crystal & symmetry & case & functional & remark & result \\
\hline
B2 CaPd & - & neutral interstitial N atom (N$_{i}$), 32-atom cell, Ca-rich growth conditions & GGA-PBEsol & - & ΔE$_{f}$ -0.26 eV \\
Y$_{2}$GaSnGe & P2$_{1}$/m, no. 11 & Li substitutional on Ga (LiGa), 1 out of 6 & DFT-LDA & - & DOS near E$_{F}$ (about ±0.4 eV) 0.569 states/eV per atom \\
CuGa$_{2}$PSeS & C222$_{1}$, no. 20 & - & r²SCAN & - & volume per atom 20.2 Å3/atom \\
Nb$_{2}$ZnAl$_{3}$(10-10) surface & P6$_{3}$/mmc, no. 194 & film 4.4 angstroms in thickness & optB88-vdW & doubtful: it includes the strain energy of another functional's geometry & surface energy 1.90 J/m² \\
CaAu$_{4}$Al$_{8}$Si & P4mm, no. 99 & Ag substitutional on Au (AgAu) (site 4 of 4), 1 out of 8 & GGA-PBEsol & - & substitution energy 1.06 eV \\
ordered Hf$_{0.5}$Zr$_{0.5}$S$_{3}$ & Pm, no. 6 & - & rev-vdW-DF2 & - & CBM effective mass 0.72 mₑ \\
Nb$_{4}$WCr$_{3}$N$_{4}$ & Amm2, no. 38 & neutral N monovacancy (VN) (site 3 of 3), supercell of 24 atoms & HSE & - & DOS near E$_{F}$ (about ±0.4 eV) 0.309 states/eV per atom \\
Ba$_{2}$LaTaO$_{6}$ & C2/m, no. 12 & Sc substitutional on Ta (ScTa), 1 out of 4 & GGA-PBEsol & - & substitution energy 4.28 eV \\
LaSnO(100) surface & P4/nmm, no. 129 & film 8.1 angstroms in thickness & HSEsol & - & calculated E$_{g}$ 0.00 eV \\
YBi$_{3}$O$_{4}$Se$_{2}$ & Amm2, no. 38 & - & SG4 & - & calculated E$_{g}$ 1.47 eV \\
rhombohedral BiAlO$_{3}$ & R3c, no. 161 & - & GGA-PBEsol & - & reflectance R at λ = 589 nm 21.46 %; refractive index at 589 nm 2.726; k at 589 nm 0.000; refractive index at 193 nm 1.887; k at 193 nm 1.754 \\
HfTi$_{3}$Ni$_{4}$Si$_{4}$ & P-43m, no. 215 & neutral Ni on the Ti site (NiTi), supercell of 24 atoms & r²SCAN & doubtful: the moment doesn't fit the electron count, so bands are partly filled on this k-mesh & net spin magnetisation per cell 3.641 Bohr magnetons; maximum local spin moment 1.159 Bohr magnetons \\